Computed values

[rev-vdW-DF2] RhCl3(ads) on O-precovered Rh(111) with an O areal density of 9.9 × 10^14 cm⁻², periodic surface cell of 1.01 square nanometres (remark: this method missed its lab check on clean surfaces; the layer rearranges into a higher form than its reference, and a lower one may exist; an adsorbed state may be short-lived; it may split as it lands; the search may have missed a lower arrangement of the layer): E_ads − E_ads(clean surface), positive if weaker = 2.45 eV
[optB88-vdW//rev-vdW-DF2] chd adsorbed on Ru(0001) precovered with 0.6 cymene per nm², 1.59 nm² cell, chd: 1,3-cyclohexadiene, cymene: p-cymene (remark: the same calculation in rev-vdW-DF2 missed its lab check on clean surfaces; the clean surface's cell may differ in width): E_ads − E_ads(clean surface), positive if weaker = 0.25 eV
[RPBE//rev-vdW-DF2] Al(C2H5)3_ad on the IrAl(110) facet terminated by both Al and Ir and already bearing C2H5 at a surface density of 3.9 nm⁻², periodic surface cell of 1.02 square nanometres (remark: the same calculation in rev-vdW-DF2 missed its lab check on clean surfaces; an adsorbed state may be short-lived; it may split as it lands; a bond is so stretched that an adsorbate may be little more than its pieces): E_ads − E_ads(clean surface), positive if weaker = 1.96 eV
[RPBE//rev-vdW-DF2] CO adsorbed on silicon-terminated NiSi2(111) after deposition of 15.6 at./nm² of silicon, periodic surface cell of 1.15 square nanometres (remark: the same calculation in rev-vdW-DF2 missed its lab check on clean surfaces; it binds differently on the clean surface): E_ads − E_ads(clean surface), positive if weaker = 0.06 eV
[r2SCAN+rVV10//rev-vdW-DF2] SiH4 adsorbed on Si-terminated CoSi2(111) precovered with 4.0 (Cp) per nm², 1.49 nm² cell (remark: the same calculation in rev-vdW-DF2 missed its lab check on clean surfaces; the layer has a lower arrangement that the search missed; the clean surface's cell may differ in width): E_ads − E_ads(clean surface), positive if weaker = -0.07 eV
[optB88-vdW//rev-vdW-DF2] atomic H adsorbed on Al-terminated θ-CuAl2(001) precovered with 2.2 dmap per nm², 1.83 nm² cell, dmap: 1-dimethylamino-2-propoxide (remark: the same calculation in rev-vdW-DF2 missed its lab check on clean surfaces; the surface itself rearranges; the clean surface's cell may differ in width): E_ads − E_ads(clean surface), positive if weaker = -0.23 eV
[RPBE//rev-vdW-DF2] Mo(CH2CHCH2)Cp(CO)2 adsorbed on Mo(110) precovered with 4.6 O per nm², periodic surface cell of 1.75 square nanometres (remark: the same calculation in rev-vdW-DF2 missed its lab check on clean surfaces; it may split as it lands): E_ads − E_ads(clean surface), positive if weaker = 0.58 eV
[r2SCAN+rVV10//rev-vdW-DF2] N2H4 adsorbed on the (211) surface of iridium precovered with 1.6 hfac per nm², 1.82 nm² cell, hfac: hexafluoroacetylacetonate (remark: the same calculation in rev-vdW-DF2 missed its lab check on clean surfaces; the clean surface's cell may differ in width): E_ads − E_ads(clean surface), positive if weaker = -0.69 eV